Crystal; Symmetry; Theory; Average QTAIM charge of Sr [e]; Average QTAIM charge of Ag [e]; Average QTAIM charge of In [e]
Sr2AgIn6; P-3m1, no. 164; DFT-r2SCAN; 1.33; -0.57; -0.35